Calculations on neutral V_Sn in delta-AuSn in #194 (32-site supercell, μ_Au at the Au-rich limit) with r2SCAN+rVV10 (remark: doubtful: it includes the strain energy of another functional's geometry) yield a defect formation energy of 1.33 eV. Calculations on rhombohedral Sc3InGa2N6 in #146 with PBE yield a me* of 0.20 m_0. Calculations on triclinic In6Ga6As2PSb9 in #1 with PET-MAD-S 1.6+D3(BJ) (machine-learned potential) yield a ΔEf of -0.24 eV/atom. Calculations on Zn_Rh (site 1 of 3) in trigonal Ru2Rh3Co3 in #156 (16.7% Zn-doped) with PBEsol yield a lattice parameter along the a axis of 2.633 Å, a c of 16.60 Å, a mean dopant–neighbour distance over the 12 closest atoms of 2.587 Å and a ΔV_atom/V_atom of -0.491 %.